Simulation summary

Ca3Mg2Zn2, (100) film, about 11 Å thick (on the ordered crystal's own axes), with Cd for the outermost Mg; DFT-PBEsol; mean distance to the closest neighbouring atom: 2.828 Å; geometric thickness (center to center of the outermost atoms): 8.631 Å; distance from a substituent to the closest unsubstituted atom of the slab: 2.744 Å
rhombohedral NbMo6(0001) surface in R-3m, 19.1 Å slab; DFT-r2SCAN; mean distance to the closest neighbouring atom: 2.669 Å; vertical distance between the film's topmost and bottommost nuclei: 17.83 Å; smallest interatomic separation: 2.506 Å
Sr2Sc2O5 in C2/m, (110) surface, 7.7 Å film; DFT-HSE06; mean distance to the closest neighbouring atom: 2.056 Å; vertical distance between the film's topmost and bottommost nuclei: 6.424 Å; smallest interatomic separation: 1.925 Å
Mn2Fe2Co in R-3m, (10-11) surface, 4.2 Å film; DFT-PBEsol (remark: doubtful); mean distance to the closest neighbouring atom: 2.284 Å; vertical distance between the film's topmost and bottommost nuclei: 3.571 Å; smallest interatomic separation: 2.137 Å
TiAgIn, (11-20) film, approx. thickness 9 Å, Au instead of the outermost Ag; DFT-PBEsol; mean distance to the closest neighbouring atom: 2.781 Å; geometric thickness (center to center of the outermost atoms): 7.587 Å; distance from a substituent to the closest unsubstituted atom of the slab: 2.759 Å
tetragonal TaPdZn2(110) surface in P4/mmm, 10.1 Å slab; DFT-r2SCAN; mean distance to the closest neighbouring atom: 2.633 Å; vertical distance between the film's topmost and bottommost nuclei: 8.326 Å; smallest interatomic separation: 2.589 Å
CrMn2Si in P4/mmm, (110) surface, 7.9 Å film; DFT-PBEsol (remark: doubtful); mean distance to the closest neighbouring atom: 2.367 Å; vertical distance between the film's topmost and bottommost nuclei: 6.361 Å; smallest interatomic separation: 2.337 Å
HfWS4 in P21, (100) surface, 11.3 Å film; DFT-PBEsol; mean distance to the closest neighbouring atom: 2.414 Å; vertical distance between the film's topmost and bottommost nuclei: 10.98 Å; smallest interatomic separation: 2.280 Å
monoclinic Sc5GaN6(010) surface in C2/m, 9.4 Å slab; DFT-r2SCAN; mean distance to the closest neighbouring atom: 2.078 Å; vertical distance between the film's topmost and bottommost nuclei: 7.750 Å; smallest interatomic separation: 1.968 Å
W7Mo5 in C2/m, (100) surface, 6.7 Å film; DFT-r2SCAN; mean distance to the closest neighbouring atom: 2.673 Å; vertical distance between the film's topmost and bottommost nuclei: 4.346 Å; smallest interatomic separation: 2.668 Å
Sn5Te6 in C2/m, (110) surface, 6.2 Å film; DFT-r2SCAN; mean distance to the closest neighbouring atom: 2.921 Å; vertical distance between the film's topmost and bottommost nuclei: 5.154 Å; smallest interatomic separation: 2.881 Å
cubic Nb2WMo(110) surface in F-43m, 9.0 Å slab; DFT-r2SCAN; mean distance to the closest neighbouring atom: 2.697 Å; vertical distance between the film's topmost and bottommost nuclei: 6.916 Å; smallest interatomic separation: 2.646 Å
tetragonal In2GeSTe2(110) surface in I4mm, 11.8 Å slab; DFT-r2SCAN; mean distance to the closest neighbouring atom: 2.692 Å; vertical distance between the film's topmost and bottommost nuclei: 10.11 Å; smallest interatomic separation: 2.362 Å
rhombohedral Pd3Au2In2Sn(11-20) surface in R3m, 4.4 Å slab; DFT-PBEsol; mean distance to the closest neighbouring atom: 2.666 Å; vertical distance between the film's topmost and bottommost nuclei: 2.987 Å; smallest interatomic separation: 2.625 Å
monoclinic MnPdO4 in C2/m, sheet, 2-layer-thick film; r2SCAN+rVV10 (remark: not the ground state); mean distance to the closest neighbouring atom: 1.921 Å; geometric thickness (center to center of the outermost atoms): 6.321 Å; average interlayer distance d: 4.360 Å
ZnHfN2 in I-42d, (110) surface, 8.3 Å film; DFT-HSE06; mean distance to the closest neighbouring atom: 2.002 Å; vertical distance between the film's topmost and bottommost nuclei: 6.800 Å; smallest interatomic separation: 1.926 Å